{"compound": "diamond cubic Si", "space_group": "Fd-3m", "method": "GW (G₀W₀@PBE)", "calculated minimum vertical band gap [eV]": 3.215, "experiment": "smallest direct gap 3.4 eV (diamond, approximate)"}
{"compound": "HInO2", "space_group": "Pmn21", "system": "-3.6% biaxial strain in the (001) plane, other dimensions held", "method": "GGA-PBE", "remark": "doubtful", "reciprocal of the direction-averaged inverse hole effective mass [mₑ]": 1.508}
{"compound": "CsCl-type RhTi", "method": "optB88-vdW", "mean density of states in a window of roughly ±0.2 eV centred on E_F [states/eV per atom]": 1.479, "Fermi-surface average of v_F [10⁵ m/s]": 3.360}
{"compound": "Ti8CN3", "space_group": "C222", "method": "PW91", "mean density of states in a window of roughly ±0.4 eV centred on E_F [states/eV per atom]": 0.516}
{"compound": "VSe2", "system": "isolated sheet", "method": "r²SCAN", "spin polarization around the Fermi energy [%]": 10.79}
{"compound": "AlGaCu2O4", "space_group": "P-3m1", "method": "GGA-PBEsol", "Hill-averaged shear modulus G_H [GPa]": 70.59, "isotropic Young's modulus in the Voigt–Reuss–Hill (VRH) scheme [GPa]": 186.6, "elastic modulus C11 [GPa]": 268.0, "elastic modulus C12 [GPa]": 83.18, "elastic modulus C13 [GPa]": 102.5}
{"compound": "Na2Hf3Cl8", "space_group": "R3m", "method": "PET-MAD-S 1.6 (machine-learned potential)", "incompressibility [GPa]": 36}
{"compound": "AlInNSb", "space_group": "P3m1", "system": "under +4.5% shear between [11-20] and [1-100]", "method": "GGA-PBEsol", "mean nearest-neighbour (NN) spacing [Å]": 2.146, "distance from nitrogen to the closest atom in its first coordination shell [Å]": 1.862, "maximum distance from N to its first-shell neighbors [Å]": 1.862}
{"compound": "CuLi2Sb", "space_group": "F-43m", "method": "PET-OMat-S (machine-learned potential)", "mean atomic volume [Å^3/atom]": 15.9}
{"compound": "Sc2GeSiO7", "space_group": "Cm", "method": "GGA-PBE", "remark": "doubtful: it includes the strain energy of another functional's geometry", "ΔE_f [eV per atom]": -2.84}
{"compound": "Sr3CdF8", "space_group": "C2/m", "method": "PBE+D3", "average electron effective mass [mₑ]": 0.67}
{"compound": "Zn4HgSe4Te", "space_group": "Imm2", "system": "+2.4% biaxial strain in (001), no Poisson relaxation", "method": "HSE", "calculated bandgap [eV]": 1.19}